First-principles data

Ti4TaC4 in I4/m was studied in r²SCAN, where its average volume per atom equals 11.4 A^3/atom.
Sr2BiI in I4_1/amd was studied in r2SCAN+rVV10, where its mass per unit volume equals 5.37 g/cm^3, its E_compound − E_competing phases equals -6 meV atom⁻¹ and its energy of cohesion equals 3.45 eV atom⁻¹.
Pt4Cu3Hg2(010) surface in Cmmm was studied in r²SCAN, where its surface formation energy equals 0.55 J/m².
Within HSE, CaFe2AsN in Cmcm is found to have a calculated E_gap of 0.00 eV.
Within r²SCAN, Cs3Zn3As2P(302) surface in Cmcm is found to have a surface formation energy of 0.34 J/m².
Within r2SCAN+rVV10, Sr5Pt2CuAgSb4Cl2 in P2/m is found to have a mass per unit volume of 6.36 g/cm^3, an E_compound − E_competing phases of 36 meV atom⁻¹, an energy of cohesion of 4.19 eV atom⁻¹ and a DOS at E_F of 0.15 per eV per atom.
Within HSE, SrBiZnVO6 in Pnma is found to have a calculated lowest direct bandgap of 4.39 eV.
Within r2SCAN+rVV10, the (001) surface of Ta8Nb8InSe6S in Cm is found to have a surface formation energy of 0.39 J/m².